{"compound": "In3GaSe3S", "system": "sheet, biaxially strained in plane by -1.2%", "method": "HSE06@PBE", "remark": "doubtful", "ionization potential [eV]": 6.41}
{"compound": "Ga2SeS", "system": "sheet, +2% uniaxial strain along a shortest lattice vector, other dimensions held", "method": "revTPSS", "remark": "doubtful", "ionization potential [eV]": 5.96}
{"compound": "MoSeTe", "system": "sheet", "method": "DFT-LDA", "remark": "doubtful", "ionization potential [eV]": 5.76}
{"compound": "In6TeSSe4", "system": "sheet, +3.2% in-plane uniaxial strain perpendicular to the shortest lattice vector", "method": "DFT (PBE)", "remark": "doubtful", "ionization potential [eV]": 5.77}
{"compound": "HfSSe", "system": "sheet", "method": "rSCAN", "remark": "doubtful", "ionization potential [eV]": 6.19}
{"compound": "ZrS2 (zirconium disulfide)", "system": "sheet, uniaxial strain of +4% parallel to the shortest primitive vector, no Poisson relaxation", "method": "r2SCAN+rVV10", "ionization potential [eV]": 6.82}
{"compound": "InSe (indium monoselenide)", "system": "sheet", "method": "DFT (PBE)", "ionization potential [eV]": 5.95}
{"compound": "In3Al2GaSe6", "system": "sheet", "method": "HSE06@PBE", "remark": "doubtful", "ionization potential [eV]": 6.57}